Simulation summary

| Formula | Case | Method | Remark | Defect level for the vertical transition from charge +2 to +1, measured from the silicon valence band edge [eV] | E$_{relax}$ after vertical transition (+2 → +1) [eV] | Defect level for the vertical transition from charge +1 to +2, measured from the silicon valence band edge [eV] | E$_{relax}$ after vertical transition (+1 → +2) [eV] | Mass-weighted displacement ΔQ between charge states +2 and +1 [amu^½ Å] |
|---|---|---|---|---|---|---|---|---|
| regular Si-Si bond site near the interface in model 2 of the SiO$_{2}$/Si(001) stack | Si side of interface 1, 1.9 Å in, 2×O + 2×Si bonding | HSE06 hybrid DFT | one site in one model; one charge is only metastable; this method missed its lab check | -0.03 | 0.13 | -0.26 | 0.10 | 1.6 |